DFT results

ilmenite cadmium titanate by r2SCANh -> magnetic moment 0.00 μB per atom
barium hexaboride (Pm-3m, #221) by r2SCAN+rVV10 -> magnetic moment 0.00 μB per atom
NaAcS2 (R-3m, #166) by HSE -> magnetic moment 0.00 μB per atom
AlTa3O9 (Pmc2_1, #26) by r²SCAN -> magnetic moment 0.00 μB per atom
Ba6Sb3O2 (I4/mmm, #139) by rev-vdW-DF2 -> magnetic moment 0.00 μB per atom
MoGaGe (Fdd2) by r²SCAN -> magnetic moment 0.00 μB per atom
Pd4Au3Ga (P4/mmm, #123) by r2SCAN+rVV10 -> magnetic moment 0.00 μB per atom
In4S3 (Pnnm, #58) by r2SCAN+rVV10 -> magnetic moment 0.00 μB per atom
BaPd3Sn (Imma, #74) by r²SCAN -> magnetic moment 0.00 μB per atom
Hg3(AsO4)2 (R-3m) by r²SCAN -> magnetic moment 0.00 μB per atom
ScNiBC (P4/nmm) by GGA-PBEsol -> magnetic moment 0.00 μB per atom
Sc2Ni3Be (P6_3/mmc, #194) by r²SCAN -> magnetic moment 0.00 μB per atom
Ti5InSb2 (I4/mcm, #140) by r²SCAN -> magnetic moment 0.00 μB per atom
α-PbO2-type SnO2 (Pbcn) by HSE -> magnetic moment 0.00 μB per atom
strontium orthogermanate (Fd-3m, #227) by HSE -> magnetic moment 0.00 μB per atom
MgCdZn2O4 (Pc, #7) by HSE -> magnetic moment 0.00 μB per atom